Task: estimate the r²SCAN result for Ag₂Au₉Ga (space group P4/mmm).
Answer: reflectivity at 450 nm 48 %, reflectivity at 550 nm 63 %, reflectivity at 633 nm 83 % and reflectivity at 650 nm 84 %

Task: estimate the r²SCAN result for LaAg₂Si₂ (space group I4/mmm).
Answer: V_zz at the Si nucleus 1.25 ×10²¹ V/m² and (V_xx − V_yy)/V_zz at the Si site 0.00